Simulation summary

## monoclinic C₁₅H₁₃NO in Cc, no. 9
r²SCAN+rVV10 results
effective electron mass in the b direction: 1.8 m_e
electron effective mass at 6° from the c axis: 2.8 m_e
m_e* at 6° from the (100) plane normal: 12 m_e

## monoclinic lithium calcium tin nitride Li₄Ca₃Sn₂N₆ in C2/m, no. 12
DFT-r2SCAN results
electron effective mass along a direction 10° from [10−1]: 0.24 m_e
effective electron mass in the b direction: 0.28 m_e
electron effective mass along a direction 7° from [101]: 0.42 m_e

## tetragonal Bi₂Cu₂O₂TeSe in P4mm, no. 99
DFT-r2SCAN results
m_n* parallel to the (001) plane: 0.19 m_e
electron m* (∥ c): 3.2 m_e

## monoclinic CsZrBS₄ in P2₁/m, no. 11
DFT-r2SCAN results
effective electron mass in the b direction: 0.75 m_e
electron effective mass in a direction tilted 19 degrees from the a axis: 1.9 m_e
electron effective mass along a direction 19° from the reciprocal axis c*: 6.6 m_e

## C16H14FeN6S4 in P-1
r²SCAN+rVV10 results
electron effective mass along a direction 7° from [01−1]: 2.5 m_e
electron effective mass along a direction 20° from [1−1−1]: 4.0 m_e
electron effective mass along a direction 23° from [111]: 16 m_e

## orthorhombic Li₂MgN₂H₂ in Pbcn, no. 60
DFT-r2SCAN results
electron m* (∥ c): 0.37 m_e
electron mass parallel to the a-axis: 0.41 m_e
effective electron mass in the b direction: 0.47 m_e

## scheelite-type RbTcO₄ in I4₁/a, no. 88
DFT-r2SCAN results
m_n* parallel to the (001) plane: 2.8 m_e
electron m* (∥ c): 7.3 m_e

## orthorhombic potassium barium calcium antimonide K₂BaCaSb₂ in Pmc2₁, no. 26
r²SCAN+rVV10 results
electron mass parallel to the a-axis: 0.31 m_e
electron m* (∥ c): 0.32 m_e
effective electron mass in the b direction: 0.71 m_e

## rhombohedral BiMg₂SbO₆ in R3, no. 146
DFT-r2SCAN results
m_n* parallel to the (001) plane: 0.58 m_e
electron m* (∥ c): 2.0 m_e

## rhombohedral Ga₄B₆O₁₅ in R3, no. 146
DFT-r2SCAN results
m_n* parallel to the (001) plane: 0.53 m_e
electron m* (∥ c): 0.55 m_e

## tetragonal beryllium selenide BeSe in P4₂/mnm, no. 136
DFT-r2SCAN results
m_n* parallel to the (001) plane: 0.44 m_e
electron m* (∥ c): 0.51 m_e

## monoclinic CoGeO₃
r²SCAN+U results
electron effective mass at 6° from the c axis: 0.33 m_e
m_e* at 6° from the (100) plane normal: 0.36 m_e
effective electron mass in the b direction: 0.38 m_e